With r²SCAN, we obtain for MgZn3Se4 in Pmn21 a formation energy from the elements of -0.99 eV atom⁻¹. With r2SCAN+U, we obtain for Ni3Fe2TiO8 in P2 a formation energy from the elements of -1.78 eV atom⁻¹. With r²SCAN, we obtain for WCu in P-1 a formation energy from the elements of 0.07 eV atom⁻¹. Calculations on NiCoMoS4 in Pmm2 with r2SCAN+rVV10 yield a formation energy from the elements of -0.67 eV atom⁻¹. With r²SCAN, we obtain for InSbO4 in P2/c (NSP calculation) a formation energy from the elements of -1.71 eV atom⁻¹. With r²SCAN, we obtain for SrRu2S5 in Pca21 a formation energy from the elements of -1.05 eV atom⁻¹. Calculations on HfTi2O6 in P2/c with r²SCAN yield a formation energy from the elements of -3.47 eV atom⁻¹. With r²SCAN, we obtain for BaCuGaP2 in I-4m2 a formation energy from the elements of -0.71 eV atom⁻¹. Calculations on MnFeO2(OH) in C2/c with r2SCAN+U+rVV10 yield a formation energy from the elements of -1.64 eV atom⁻¹. With r²SCAN, we obtain for Zn3GaN3 in P21/m a formation energy from the elements of -0.18 eV atom⁻¹. With r²SCAN, we obtain for BaAlO2(O2) in P1 a formation energy from the elements of -2.42 eV atom⁻¹. Calculations on La2WO5(O2) in P3 with r2SCAN+rVV10 yield a formation energy from the elements of -2.94 eV atom⁻¹. Calculations on ZnZrTe3 in Pm with r2SCAN+rVV10 yield a formation energy from the elements of -0.82 eV atom⁻¹. With r²SCAN, we obtain for Co2CuGe3 in P4/mmm a formation energy from the elements of 0.22 eV atom⁻¹. With r2SCAN+rVV10, we obtain for AlMoO3(PO4) in P21/c a formation energy from the elements of -2.52 eV atom⁻¹. With r²SCAN, we obtain for NiPd6Tl in P4/mmm a formation energy from the elements of -0.08 eV atom⁻¹.